Simulation summary

1. freestanding (101)-oriented tetragonal ZrO2 (P42/nmc) thin film with a thickness of 6 cation layers, 1 La replacing Zr plus 1 F replacing O per 45 Å² cell, dopants one cation layer below the surface, no adsorbates, indices w.r.t. the 3.6 × 3.6 × 5.2 Å cell: r2SCAN+rVV10 (remark: not checked against measurements) average ECN of La 7.9, mean lanthanum bond length ⟨d⟩ 2.448 Å, avg. La partial charge (Bader) 2.16 e, mean cation coordination number of F 3, mean fluorine bond length ⟨d⟩ 2.290 Å, avg. F partial charge (Bader) -0.82 e